formula; case; method; net Bader charge on Zr in the ground state [e]; change in Zr Bader charge relative to the perfect crystal [e]
baddeleyite (ZrO2); Cl_O center, charge -1, on the O site with 3 Zr at 2.05 to 2.16 Å, atom: Zr with 6 O at 2.14 to 2.25 Å and 1 Cl at 2.44 Å, 2.4 Å from the defect; r²SCAN; 2.31; -0.35